Simulation summary

Within PBEsol, tetragonal W2Hf3C5 [I-4m2, No. 119] is found to have a cell volume per atom of 14.3 Å3/atom.